DFT results

According to ωB97X-D3(BJ), gaseous NbF4(OiPr)⁺ (doublet, cation of: tetrafluoro(isopropoxo)niobium) (remark: the ion is at best metastable) has a largest F-Nb-O angle of 173 degrees.

At the r²SCAN+rVV10 on rev-vdW-DF2 geometries level, an ordered monolayer of the phosphonic acid C4H11O3P (R-PO(OH)2 → RPO3H* + ½ H2, R = butyl) on bare CoSi2(111), ending in a Si-Co-Si trilayer (areal density 4.1 nm⁻², 2-molecule supercell) (remark: this kind of calculation missed its lab check; such changes were mostly too negative; a packing that reacted further is lower, so the layer may not last) shows a change in work function on coating of -2.04 eV.

According to r²SCAN+rVV10, perovskite CaTiO3 with 2 K for Ca and 2 Ta for Ti in 8 formula units (one quasi-random cell, stress-free, space group Cc) (remark: not checked against measurements) has an effective coordination number of Ca of 8, a largest displacement of Ca from its ideal site of 0.36 Å, a mean bond length of Ti of 1.942 Å, a shortest bond of Ti of 1.812 Å, an effective coordination number of Ti of 5.6 and a largest displacement of Ti from its ideal site of 0.17 Å.

According to RPBE//rev-vdW-DF2, the reaction RuCl2(CO)3* → RuCl2(CO)2* + CO* on Al-terminated RuAl(100) precovered with 1.9 CH3CH(CH2)CH3 per nm² (1.07 nm² cell) has an energy of the transition state relative to the gas-phase reactant of -1.34 eV and an energy of the transition state less that on the clean surface, both relative to the gas of 0.83 eV.